Calculated properties

cubic SrTiO3 (Pm-3m) with La on 6.25% of the Sr sites (1.0×10²¹ cm⁻³), periodic array of neutral dopants, at the undoped r2SCAN lattice, no spin-orbit coupling by LAK on r²SCAN geometries (remark: not checked against measurements; forms that distort the whole host were lower) -> Fermi level relative to the conduction band minimum of the undoped host at the same electron concentration with a jellium background 0.149 eV
C2/m β-Ga2O3 with 4.17% Ta-for-Ga substitution (1.6×10²¹ dopants per cm³), charge-neutral periodic doping, site bonded to 6 oxygen atoms, cell fixed to the undoped r2SCAN lattice, dopant site symmetry m, no spin-orbit interaction by LAK on r²SCAN geometries (remark: not checked against measurements) -> penetration of the Fermi level into the rigid conduction band of the undoped host filled with as many electrons 1.339 eV, rigid-band density of states at the Fermi level of the undoped host at the same electron concentration 2.3e+21 per eV per cm³
AlP (F-43m) with Se on 6.25% of the P sites (1.5×10²¹ cm⁻³), periodic array of neutral dopants, at the undoped r2SCAN lattice, no spin-orbit coupling by LAK on r²SCAN geometries (remark: not checked against measurements) -> electron Fermi energy referenced to the conduction band edge 0.453 eV
GaP (F-43m) with Se replacing 1.56% of the P atoms (3.9×10²⁰ cm⁻³), neutral dopants on a regular lattice, r2SCAN cell of the dopant-free crystal, SOC off by LAK on r²SCAN geometries (remark: not checked against measurements) -> penetration of the Fermi level into the rigid conduction band of the undoped host filled with as many electrons 0.138 eV, rigid-band density of states at the Fermi level of the undoped host at the same electron concentration 4.5e+21 per eV per cm³
AlAs (F-43m) with S replacing 1.56% of the As atoms (3.4×10²⁰ cm⁻³), neutral dopants on a regular lattice, r2SCAN cell of the dopant-free crystal, SOC off by TASK on r²SCAN geometries (remark: not checked against measurements) -> Fermi level relative to the conduction band minimum of the undoped host at the same electron concentration with a jellium background 0.233 eV
GaAlAs2 (P-4m2) with Si on 6.25% of the Ga sites (6.8×10²⁰ cm⁻³), ordered alloy, periodic array of neutral dopants, at the undoped r2SCAN lattice, no spin-orbit coupling by r2SCAN (remark: not checked against measurements) -> penetration of the Fermi level into the rigid conduction band of the undoped host filled with as many electrons 0.440 eV, rigid-band density of states at the Fermi level of the undoped host at the same electron concentration 5e+21 per eV per cm³
wurtzite CdS (P6₃mc) in which Ga replaces 6.25% of the Cd atoms, a dopant density of 1.2×10²¹ cm⁻³, periodic impurity array (q = 0), undoped r2SCAN+rVV10 latt. params., w/o SOC by LAK on r²SCAN geometries (remark: not checked against measurements) -> Fermi level relative to the conduction band minimum of the undoped host at the same electron concentration with a jellium background 1.286 eV
heavily tin-doped InN (P63mc, 6.25% of the indium replaced, 2.0×10²¹ dopant atoms/cm³), neutral dopants on a regular lattice, r2SCAN cell of the dopant-free crystal, SOC off by LAK on r²SCAN geometries (remark: not checked against measurements) -> Fermi level relative to the conduction band minimum of the undoped host at the same electron concentration with a jellium background 2.031 eV